Simulation summary

amorphous In-Ga-Zn-O (In:Ga:Zn = 1:2:1), Ga atom (neighbours O at 1.82, 1.82, 1.87 and 1.88 Å; nearest metal Ga at 3.08 Å; 4.44 Å from the defect) at interstitial H (charge 0; as H on metal; nearest metals Zn at 1.9 Å, Ga at 2.7 Å, Ga at 3.0 Å, Ga at 3.2 Å and Zn at 3.4 Å); LAK on r²SCAN geometries (remark: a learned potential made the glass; the structure isn't a minimum in HSE06; this form is never the stable one in HSE06); s-projected atomic spin population (PAW sphere): 0.001 electrons; p component of the local spin magnetization in the PAW sphere: 0.003 electrons; nd↑ − nd↓ in the atom's PAW sphere: 0.001 electrons
amorphous In-Ga-Zn oxide (In:Ga:Zn = 4:1:1), In atom (neighbours O at 2.04, 2.06, 2.20, 2.25, 2.43 and 2.45 Å; nearest metal Zn at 2.94 Å; 5.48 Å from the defect) at an O vacancy holding one H (charge 0; as H on metal; the missing O was bonded to 3 In and 1 Ga; nearest metals In at 1.8 Å, In at 1.9 Å, In at 2.5 Å, In at 3.3 Å and In at 3.4 Å); HSE06 on r²SCAN geometries (remark: a learned potential made the glass; it may ionize in a larger cell; this form is never the stable one in HSE06); s-projected atomic spin population (PAW sphere): 0.002 electrons; p component of the local spin magnetization in the PAW sphere: 0.001 electrons; nd↑ − nd↓ in the atom's PAW sphere: 0.001 electrons
amorphous InGaZnO4 generated with a cooling rate of 270 K/ps, In atom (neighbours O at 2.10, 2.11, 2.12 and 2.27 Å; nearest metal In at 2.92 Å; 1.49 Å from the defect) at an O vacancy (charge +1; the missing O was bonded to 3 In and 1 Ga; nearest metals In at 1.5 Å, In at 2.1 Å, In at 2.4 Å, Ga at 2.8 Å and In at 3.6 Å); LAK on r²SCAN geometries (remark: a learned potential made the glass; this form is never the stable one in HSE06); s-projected atomic spin population (PAW sphere): 0.035 electrons; p component of the local spin magnetization in the PAW sphere: 0.018 electrons; nd↑ − nd↓ in the atom's PAW sphere: 0.006 electrons
amorphous indium gallium oxide with an atomic In:Ga ratio of 1:2, Ga atom (neighbours O at 1.78, 1.95 and 1.97 Å; nearest metal Ga at 2.92 Å; 4.09 Å from the defect) with the most spin in its sphere at an O vacancy (charge +1; the missing O was bonded to 1 In and 2 Ga; nearest metals Ga at 1.7 Å, In at 1.9 Å, Ga at 2.3 Å, In at 2.7 Å and Ga at 3.5 Å); HSE06 on r²SCAN geometries (remark: a learned potential made the glass; this form is never the stable one in HSE06); s-projected atomic spin population (PAW sphere): 0.140 electrons; p component of the local spin magnetization in the PAW sphere: 0.106 electrons; nd↑ − nd↓ in the atom's PAW sphere: 0.006 electrons
amorphous In-Ga-Zn oxide (In:Ga:Zn = 3:1:2), In atom (neighbours O at 2.14, 2.15, 2.23, 2.27, 2.28 and 2.29 Å; nearest metal In at 3.16 Å; 4.65 Å from the defect) at interstitial H (charge 0; as H on metal; nearest metals In at 2.4 Å, Zn at 2.7 Å, Zn at 2.8 Å, Zn at 3.0 Å and In at 3.1 Å); LAK on r²SCAN geometries (remark: a learned potential made the glass; the structure isn't a minimum in HSE06; this form is never the stable one in HSE06); s-projected atomic spin population (PAW sphere): 0.001 electrons; p component of the local spin magnetization in the PAW sphere: 0.003 electrons; nd↑ − nd↓ in the atom's PAW sphere: 0.001 electrons
amorphous indium zinc oxide with an atomic In:Zn ratio of 2:1, O atom (neighbours In at 2.07 Å (which has 3 O), In at 2.09 Å (4 O), In at 2.20 Å (6 O); 2.14 Å from the defect) at an O vacancy (charge +1; the missing O was bonded to 2 In and 2 Zn; nearest metals In at 1.8 Å, Zn at 2.3 Å, Zn at 2.6 Å, In at 2.6 Å and Zn at 3.3 Å); HSE06 on r²SCAN geometries (remark: a learned potential made the glass; it may ionize in a larger cell; this form is never the stable one in HSE06); s-projected atomic spin population (PAW sphere): 0.009 electrons; p component of the local spin magnetization in the PAW sphere: 0.082 electrons
amorphous indium zinc oxide with an atomic In:Zn ratio of 5:1, In atom (neighbours O at 2.05, 2.09, 2.11, 2.18 and 2.23 Å; nearest metal In at 3.26 Å; 2.74 Å from the defect) at an O vacancy (charge +1; the missing O was bonded to 3 In and 1 Zn; nearest metals In at 1.7 Å, Zn at 2.4 Å, In at 2.7 Å, In at 2.9 Å and In at 2.9 Å); HSE06 on r²SCAN geometries (remark: a learned potential made the glass; it may ionize in a larger cell; this form is never the stable one in HSE06); s-projected atomic spin population (PAW sphere): 0.011 electrons; p component of the local spin magnetization in the PAW sphere: 0.006 electrons; nd↑ − nd↓ in the atom's PAW sphere: 0.004 electrons
amorphous In-Ga-Zn-O (In:Ga:Zn = 1:3:2), In atom (neighbours O at 2.09, 2.10, 2.16, 2.19 and 2.23 Å; nearest metal Ga at 3.16 Å; 2.49 Å from the defect) at an O vacancy (charge +1; the missing O was bonded to 3 In and 1 Ga; nearest metals Ga at 1.8 Å, In at 2.4 Å, In at 2.5 Å, In at 2.6 Å and Zn at 3.0 Å); LAK on r²SCAN geometries (remark: a learned potential made the glass; this form is never the stable one in HSE06); s-projected atomic spin population (PAW sphere): 0.002 electrons; p component of the local spin magnetization in the PAW sphere: 0.000 electrons; nd↑ − nd↓ in the atom's PAW sphere: 0.002 electrons
amorphous Ga-Zn oxide (Ga:Zn = 5:1), O atom (neighbours Ga at 1.81 Å (which has 4 O), Ga at 1.90 Å (3 O), Ga at 1.97 Å (5 O); 3.77 Å from the defect) at an O vacancy holding one H (charge 0; as H on metal; the missing O was bonded to 3 Ga; nearest metals Ga at 1.8 Å, Ga at 1.9 Å, Ga at 2.8 Å, Ga at 2.9 Å and Zn at 3.4 Å); LAK on r²SCAN geometries (remark: a learned potential made the glass; the structure isn't a minimum in HSE06; this form is never the stable one in HSE06); s-projected atomic spin population (PAW sphere): 0.010 electrons; p component of the local spin magnetization in the PAW sphere: 0.082 electrons
amorphous In-Ga-Zn oxide (In:Ga:Zn = 4:2:3), O atom (neighbours Zn at 1.98 Å (which has 4 O), Zn at 2.01 Å (5 O), In at 2.13 Å (5 O), In at 2.24 Å (5 O); 2.95 Å from the defect) at an O vacancy (charge +1; the missing O was bonded to 4 In; nearest metals In at 2.2 Å, In at 2.3 Å, In at 2.4 Å, In at 2.5 Å and In at 3.2 Å); HSE06 on r²SCAN geometries (remark: a learned potential made the glass; it may ionize in a larger cell; this form is never the stable one in HSE06); s-projected atomic spin population (PAW sphere): 0.006 electrons; p component of the local spin magnetization in the PAW sphere: 0.034 electrons
amorphous In-Ga-Zn-O (In:Ga:Zn = 3:1:1), Zn atom (neighbours O at 1.99, 2.01, 2.02 and 2.05 Å; nearest metal Zn at 3.13 Å; 2.4 Å from the defect) at interstitial H (charge 0; as H on metal; nearest metals In at 1.9 Å, Ga at 2.0 Å, Zn at 2.4 Å, In at 3.5 Å and Zn at 3.6 Å); DFT (r2SCAN) (remark: a learned potential made the glass; the structure isn't a minimum in HSE06; this form is never the stable one in HSE06); s-projected atomic spin population (PAW sphere): -0.004 electrons; p component of the local spin magnetization in the PAW sphere: -0.004 electrons; nd↑ − nd↓ in the atom's PAW sphere: 0.001 electrons
amorphous gallium zinc oxide with an atomic Ga:Zn ratio of 1:2, O atom (neighbours Ga at 1.79 Å (which has 3 O), Zn at 1.94 Å (4 O), Zn at 1.96 Å (4 O); 3.23 Å from the defect) at an O vacancy (charge +1; the missing O was bonded to 1 Ga and 2 Zn; nearest metals Zn at 1.7 Å, Ga at 1.9 Å, Zn at 2.5 Å, Zn at 3.4 Å and Zn at 3.4 Å); HSE06 on r²SCAN geometries (remark: a learned potential made the glass; this form is never the stable one in HSE06); s-projected atomic spin population (PAW sphere): 0.003 electrons; p component of the local spin magnetization in the PAW sphere: 0.054 electrons